{"compound": "InGaZnO4", "space_group": "P2/m", "system": "P on O's site, with its cations ordered, on the O site with 2 Ga + 2 Zn neighbours at a mean 2.03 Å, net spin 0 μB at charge +1 and 1 μB at charge 0, in a metastable form at charge +1", "method": "r2SCAN + one-dimensional multiphonon theory with HSE06 coupling", "remark": "one charge is never the lowest (negative U); one vibration describes it poorly; other routes probably dominate; such values missed their lab check badly, and real capture can be far faster", "direct multiphonon capture cross-section at 300 K (electron capture at charge +1) [cm²]": 7.5e-22}
{"compound": "O vacancy with 2 added H atoms near the amorphous HfO₂/amorphous InGa₃Zn₂O₈ interface", "system": "z = 1.4 Å into amorphous InGa₃Zn₂O₈, with z = 0 at interface 1", "method": "DFT-r2SCAN", "remark": "one site in one model; includes a wider rearrangement of the stack; a lower structure may be missing; the passivant doesn't stay bonded at the defect; not checked against measurements", "binding energy (positive if bound) relative to 2 free H atoms (charge +2 before and after) [eV]": 5.97, "binding energy (positive if bound) relative to 2 free H atoms (Fermi level at the VBM of amorphous InGa3Zn2O8) [eV]": 10.52, "binding energy (positive if bound) relative to 2 free H atoms (Fermi level at mid-gap of amorphous InGa3Zn2O8) [eV]": 8.81, "binding energy (positive if bound) relative to 2 free H atoms (Fermi level at the CBM of amorphous InGa3Zn2O8) [eV]": 7.10}
{"compound": "AlMe2Cl adsorbed on bare β-Ga2O3(010)", "system": "0.73 intact molecules per nm²", "method": "r2SCAN+rVV10", "remark": "the surface is metastable, as it has a lower form; at best metastable, as a reacted form is lower in r2SCAN+rVV10", "net Bader charge on the adsorbate [e]": 0.49, "vacuum level shift on adsorption [eV]": -0.04}
{"compound": "alpha-quartz SiO2", "space_group": "P3221", "system": "C on O's site next to interstitial F, in its lowest form at each charge", "method": "DFT-r2SCAN", "remark": "not checked against measurements", "transition level above valence band (0/-1) [eV]": 4.73, "pressure coefficient of the transition level's height above the valence band (0/-1) [meV/GPa]": 8, "pressure coefficient of the transition level's depth below the conduction band (0/-1) [meV/GPa]": 85}
{"compound": "gaseous CoF(OH)", "system": "name: fluoro(hydroxo)cobalt", "method": "binary-encounter-Bethe (BEB) theory on Hartree-Fock orbitals with an ωB97M-V threshold", "remark": "not checked against measurements; its ionization threshold is unsure; Hartree-Fock's electronic state may differ from DFT's", "electron-impact ionization rate coefficient (Maxwellian electrons, kT = 2 eV) [m³/s]": 6.4e-17, "electron-impact ionization rate coefficient (Maxwellian electrons, kT = 3 eV) [m³/s]": 6.2e-16, "electron-impact ionization rate coefficient (Maxwellian electrons, kT = 5 eV) [m³/s]": 4.8e-15, "electron-impact ionization rate coefficient (Maxwellian electrons, kT = 10 eV) [m³/s]": 2.9e-14}
{"compound": "aqueous-phase C₆H₁₀NO₆⁺", "system": "singlet, protonated at amine N and carboxyl O ×3; ligand, in any protonation state: nitrilotriacetate", "method": "ωB97M-V/SMD//B3LYP-D4 with 12 explicit outer waters", "mean total intrinsic atomic orbital charge on the outer waters [e]": 0.32}
{"compound": "reactant-side complex (gas-phase ligand exchange, MoF₆ + AlI₃ → MoF₅I + AlFI₂)", "system": "spin-zero state", "method": "PW6B95-D3(BJ)//ωB97X-D3(BJ)", "remark": "not checked against measurements", "enthalpy at 298 K relative to the separated reactants [kJ/mol]": -41.8}
{"compound": "amorphous In-Ga-Zn oxide (In:Ga:Zn = 10:1:1)", "system": "In atom (with a share of the trapped electrons; neighbours O at 2.08, 2.11, 2.21 and 2.42 Å; nearest metal In at 2.91 Å; 3.49 Å from the defect) at interstitial H (charge -1; as a hydroxyl; nearest metals Ga at 2.4 Å, In at 2.4 Å, Zn at 2.6 Å, In at 2.8 Å and In at 3.1 Å)", "method": "LAK ΔSCF on r2SCAN geometries", "remark": "not checked against measurements; a learned potential made the glass; metals trap two of the electrons, and in HSE06 such forms are almost never as stable as charge +1; includes a lasting rearrangement of the glass; without the cell's charged background, about 0.2 eV higher per unit of positive charge", "core-level In 3d binding-energy shift (relative to its element's mean in the defect-free film) [eV]": -0.23}
{"compound": "an isolated pair of neutral Na and Ti atoms", "system": "lowest electronic state found, head-on collision, by centre-of-mass energy", "method": "scalar-relativistic PBE0", "remark": "not checked against measurements", "distance of closest approach (at 1000 eV) [Å]": 0.4102, "distance of closest approach (at 3000 eV) [Å]": 0.2539}
{"compound": "C-O bond scission in adsorbed CO to give C* + O* on Co/Si-terminated CoSi₂(110)", "method": "r2SCAN+rVV10//rev-vdW-DF2", "remark": "the same calculation in rev-vdW-DF2 missed its lab check; a much lower path may exist", "activation barrier from the adsorbed reactant [eV]": 2.14, "energy of the transition state relative to the gas-phase reactant [eV]": 0.30}
{"compound": "bare Ru(0001) substrate", "system": "ordered monolayer of the amine C4H11N (R-NH2 → RNH2*, R = butyl), surface density 4.54 molecules per nm², 2 in each cell", "method": "r2SCAN+rVV10 on rev-vdW-DF2 geometries", "remark": "this kind of calculation missed its lab check; such changes were mostly too negative", "change in work function on coating [eV]": -3.01}
{"compound": "hydroxylated (111)-oriented MgO slab with 13.1 bridged OH groups per nm²", "system": "surface O atom (bonded to 6 Mg; 2.3 Å below the surface's top heavy atom; one of 12 alike)", "method": "r2SCAN ΔSCF on r2SCAN+rVV10 geometries", "core-level O 1s binding energy (from the vacuum level, calibrated to one measured line) [eV]": 532.23}
{"compound": "amorphous oxide of In and Ga in the atomic ratio 1:5", "system": "O atom (bonded to 1 In and 2 Ga; 2.61 Å from the defect) at an O vacancy (charge 0; the missing O was bonded to 3 Ga; nearest metals Ga at 1.5 Å, Ga at 1.8 Å, Ga at 2.1 Å, Ga at 3.2 Å and Ga at 3.5 Å)", "method": "DFT-r2SCAN", "remark": "such values missed their lab check; a learned potential made the glass", "quadrupole coupling C_Q of ¹⁷O [MHz]": 5.01, "field-gradient asymmetry η": 0.76}
{"compound": "amorphous oxide of In and Ga in the atomic ratio 3:1", "system": "Ga atom (neighbours O at 1.81, 1.82, 1.85 and 1.91 Å; nearest metal In at 3.05 Å; 3.91 Å from the defect) at interstitial H (charge +1; as a hydroxyl; nearest metals In at 2.8 Å, Ga at 2.9 Å, In at 2.9 Å, In at 3.1 Å and In at 3.1 Å)", "method": "HSE06 ΔSCF on r2SCAN geometries", "remark": "not checked against measurements; a learned potential made the glass; includes a lasting rearrangement of the glass; without the cell's charged background, about 0.2 eV higher per unit of positive charge", "core-level Ga 2p binding-energy shift (relative to its element's mean in the defect-free film) [eV]": 0.19}
{"compound": "the reaction CH3Br* → CH3* + Br* on Si-terminated Mo3Si(110)", "method": "rev-vdW-DF2", "C-Br distance in the transition state (breaking bond) [Å]": 2.62, "magnitude of the transition state's imaginary frequency (rigid slab) [cm-1]": 326, "net Bader charge on the adsorbate in the transition state [e]": -0.35, "zero-point correction to the forward barrier [eV]": -0.09}
{"compound": "unsupported 6-cation-layer HfO₂ (101) slab cleaved from the tetragonal P42/nmc phase", "system": "indexed on a 3.6 × 3.6 × 5.2 Å cell, bare, doped with 1 N for O and 1 F for O per 45 Å² cell, dopants in the second cation layer", "method": "one-shot HSE06 on r2SCAN+rVV10 orbitals and geometries", "remark": "not checked against measurements; includes the doped film's leaving its phase; the k-mesh can miss a band edge", "ionisation energy (face near the dopants) [eV]": 5.60, "ionisation energy (far face) [eV]": 7.99, "electron affinity (face near the dopants) [eV]": 1.74, "electron affinity (far face) [eV]": 4.12, "calculated band gap (counting any surface states) [eV]": 3.87}
{"compound": "gaseous ZnEt(NiPr2)", "system": "name: (diisopropylamido)(ethyl)zinc", "method": "B2GP-PLYP-D3(BJ)//ωB97X-D3(BJ)", "remark": "not checked against measurements; the ion is at best metastable", "adiabatic electron affinity [eV]": -0.47, "anion vertical detachment energy [eV]": 0.31}
{"compound": "amorphous In-Ga-Zn oxide (In:Ga:Zn = 1:1:4)", "system": "In atom (neighbours O at 2.10, 2.11, 2.16, 2.24 and 2.25 Å; nearest metal Zn at 3.12 Å; 4.42 Å from the defect) at an O vacancy (charge +1; the missing O was bonded to 2 Ga and 2 Zn; nearest metals Ga at 1.8 Å, Ga at 1.9 Å, Zn at 2.5 Å, Zn at 2.7 Å and Zn at 3.3 Å)", "method": "HSE06 on r2SCAN geometries", "remark": "a learned potential made the glass; it may ionize in a larger cell; this form is never the stable one in HSE06", "net s spin on the atom (in its PAW sphere) [electrons]": 0.011, "net p spin on the atom (in its PAW sphere) [electrons]": 0.006, "net d spin on the atom (in its PAW sphere) [electrons]": 0.001}
{"compound": "pyrrole adsorbed on bare Co(0001)", "system": "1.19 intact molecules per nm²", "method": "r2SCAN+rVV10", "remark": "this method missed its lab check", "adsorption energy (negative if bound) [eV]": -1.41}
{"compound": "polar orthorhombic (Pca21) HfO2 with Ba on 3.12% of the cation sites and compensating vacancies on 1.56% of the O sites", "system": "(111) film at -1% biaxial strain, one quasi-random Hf31BaO63 cell, lowest unconstrained path found for polarization reversal in 32 formula units", "method": "r2SCAN+rVV10", "remark": "not checked against measurements", "switching barrier [meV per formula unit]": 40.4}
{"compound": "fifth transition state in the aqueous cleavage of the Si-N bond of Si(NH2)3-NHSiF3 (a cluster model of silicon nitride) by acid hydrolysis with H3O⁺", "system": "3 further explicit waters, etchant at 1 mol/L, associative path; at this point: Si-N breaks and H transfer", "method": "B3LYP-D4/C-PCM", "Si-N distance (bond to the leaving group) [Å]": 2.892, "magnitude of the imaginary frequency [cm-1]": 108}
{"compound": "zincite (zinc oxide)", "system": "In-N pair (In(Zn)–N(O)), charge 0, atom: Zn with 1 N at 1.93 Å and 3 O at 1.99 to 2.00 Å, 1.9 Å from the defect", "method": "HSE06 ΔSCF on r2SCAN geometries", "remark": "such values missed their lab check, which had only other elements", "core-level Zn 2p binding-energy shift (relative to the perfect crystal) [eV]": -0.48}
{"compound": "3C-SiC", "space_group": "F-43m", "system": "Cr on C's site, charge +1, 3 unpaired electrons, Cr relaxed off the site, like an interstitial beside a vacancy, no free-carrier scattering, 1e20 defects/cm³", "method": "HSE06 (partly with r2SCAN force constants) + T-matrix and Boltzmann transport", "remark": "the same calculation in r2SCAN missed its lab check on dopants that give free carriers; the defect's scattering is probably a little low; leaves out scattering by the defect's spin or reorientation; may not be converged in the phonon mesh", "reduction of the lattice thermal conductivity at 300 K [%]": 66, "added thermal resistivity at 300 K [m K/kW]": 3.6}
{"compound": "RhAl thermal ALD on Al/Rh-terminated RhAl(110) using sequential pulses of [RhCl(PF₃)₂]2, Al(CH₃)₃ and H₂", "system": "doses: 10 Pa for 2 s then 100 Pa for 10 s then 100 Pa for 10 s, with 5 s purges", "method": "a mean-field microkinetic model on optB88-vdW//rev-vdW-DF2 (worse than guessing on published processes)", "remark": "this model missed its lab check; growth from the precursor alone may be false; self-limited growth, with solid Rh2P favoured; the amount may depend on the film's assumed reach", "net Al growth per cycle (300 °C) [atoms/nm²]": 20, "net Rh growth per cycle (300 °C) [atoms/nm²]": 24}